[PW91] rock-salt CaSe [Fm-3m], at 0.5 GPa: volume = 26.2 Å³/atom